Computed values

amorphous indium gallium zinc oxide with an atomic ratio of In:Ga:Zn = 5:1:3, O atom (neighbours In at 2.12 Å (which has 5 O), In at 2.13 Å (5 O), In at 2.17 Å (5 O); 2.41 Å from the defect) at an O vacancy (charge +1; the missing O was bonded to 3 In and 1 Zn; nearest metals Zn at 1.9 Å, In at 2.1 Å, In at 2.2 Å, In at 2.8 Å and Zn at 3.0 Å); r²SCAN (remark: a learned potential made the glass; it may ionize in a larger cell; this form is never the stable one in HSE06); Ns↑ − Ns↓ in the atom's PAW sphere 0.007 electrons; np↑ − np↓ within the atomic PAW sphere 0.033 electrons
amorphous In-Ga-Zn oxide (In:Ga:Zn = 1:1:2), Zn atom (bonded to 4 O at 1.94 to 2.03 Å), defect-free, quenched sample 5; HSE06 on r²SCAN geometries (remark: such values missed their lab check; a learned potential made the glass); ⁶⁷Zn NMR quadrupolar coupling parameter C_Q -21.2 MHz
plasma-free ALD of Rh metal on Rh(211) with the Rh(I) precursor CpRh(CO)2 and N2H4, doses: 10 Pa for 2 s then 100 Pa for 10 s, with 5 s purges; a mean-field microkinetic model on rev-vdW-DF2 (worse than guessing on published processes) (remark: this model missed its lab check; every site acts as a step edge in the model; the precursor already loosens a ligand as it lands; the model has no sink for the precursor's carbon, so any that stays limits growth; no growth of Rh, with solid C favoured; that may be false, as this functional puts deposition too far uphill; not yet steady); net per-cycle Rh growth at 200 °C 0.0072 atoms/nm²
amorphous In-Zn oxide (In:Zn = 1:2), O atom (bonded to 1 In and 3 Zn; 3.69 Å from the defect) at interstitial H (charge +1; as a hydroxyl; nearest metals Zn at 2.4 Å, Zn at 2.6 Å, Zn at 2.6 Å, Zn at 2.6 Å and Zn at 2.7 Å); HSE06 on r²SCAN geometries (remark: such values missed their lab check; a learned potential made the glass; the structure isn't a minimum in HSE06); ¹⁷O QCC (C_Q) 1.96 MHz